Calculated properties

We ran TASK on a V_As defect in the vicinity of the interface between Al2O3 and the In-terminated (001) surface of InAs (8.2 Å into the InAs from interface 2, the lower cation-terminated (001) face of InAs against Al2O3, at a site bonded to 4 In) (remark: one site in one model; a metastable level in HSE06; the same calculation in HSE06 missed its lab check) and found that its E(0/-1) − EV, with EV of InAs is 0.28 eV.

When In substituting for As near the interface between HfO2 and In-terminated InAs(001) (1.1 Å into the InAs from interface 2, the lower cation-terminated (001) face of InAs against HfO2, at a site bonded to 4 In) is calculated with HSE06 (remark: one site in one model; one charge is only metastable; includes a wider rearrangement of the stack; not converged with the cell's size; this method missed its lab check), the E(+2/0) − EV, with EV of InAs is 0.37 eV, the (+2/0) charge transition level below the CBM of InAs is -0.12 eV, the ε(+2/0) − E_VBM, a-HfO2 is 2.52 eV and the Ec − E(+2/0), amorphous HfO2 is 3.04 eV.